Computed values

Ti₂NbB₆ in R-3m, No. 166 was studied in DFT-r2SCAN (remark: doubtful: it includes the strain energy of another functional's geometry), where its mixing enthalpy with respect to P6/mmm TiB₂ and P6/mmm NbB₂ equals -16.95 meV atom⁻¹.
TiNb2B6 in R-3m was studied in DFT-r2SCAN (remark: doubtful: it includes the strain energy of another functional's geometry), where its mixing enthalpy with respect to P6/mmm TiB₂ and P6/mmm NbB₂ equals -19.75 meV atom⁻¹.